## L12 NbRu3, ε_[001] = -1%, uniaxial
DFT-LDA results
lowest ω_opt(Γ) (< 0 if imaginary): 145.8 cm⁻¹

## CdPbF6 (R-3), lattice fixed to that of MgPbF6
PBEsol+D3 results
lowest ω_opt(Γ) (< 0 if imaginary): 44.48 cm⁻¹

## GeSi2 (C2/m)
r2SCAN meta-GGA results
lowest ω_opt(Γ) (< 0 if imaginary): 110.9 cm⁻¹
average lattice thermal conductivity at 300 K: 56.07 W/mK
mean phonon thermal conductivity κ_ph at 300 K, excluding phonon-isotope scattering: 63.76 W/mK

## TaWGeSi3 (P4mm), (100) in-plane biaxial strain of -1.6%
DFT (PBEsol) results
lowest ω_opt(Γ) (< 0 if imaginary): 138.3 cm⁻¹